Computed values

Task: estimate the PBEsol ΔSCF on r2SCAN+rVV10 geometries result for a C atom (in C2H5; bonded to 3 H and C, and to Mo of the surface) of reacted AlEt3 (split into C4H10Al (on Mo) and C2H5 (on Mo)) on uncovered (110) face of molybdenum (θ = 0.89 nm⁻²) (remark: not checked against measurements; other products may be lower).
Answer: core-level C 1s binding-energy shift (relative to C bonded to 3 H and C in gaseous AlEt3, after adding the adsorbate-free surface's work function) -0.39 eV